Simulation summary

GaBiSe2Te [P3m1, No. 156], at a pressure of 1 GPa
functional: MS2
DOS near E_F (about ±0.4 eV): 0.202 states/eV per atom

hexagonal YAlO3 [P63/mmc], +4.5% biaxial strain in the (11-20) plane
functional: GGA-PBE
energy relative to the unstrained structure: 39.50 meV atom⁻¹
average in-plane stress (σ_xx + σ_yy)/2 (tensile > 0): 11.63 GPa

magnesium cadmium zinc selenide (MgCdZnSe3) [P3m1, No. 156], using the MgCdZnS3 cell parameters
functional: MS2
hole effective mass (harmonic mean over directions): 0.371 mₑ

bcc Fe [Im-3m], -3.6% uniaxial strain along [001], other dimensions held
functional: GGA-PBE
DOS near E_F (about ±0.2 eV): 0.920 states/eV per atom
⟨v_F⟩: 4.355 10⁵ m/s
spin polarization near the Fermi level: 40.52 %
maximum atom-resolved spin moment: 2.062 μB
observed: unstrained Fe (Im-3m): ordered moment 2.18 μB (for Fe, net of 3d and 4s parts, neutron diffraction)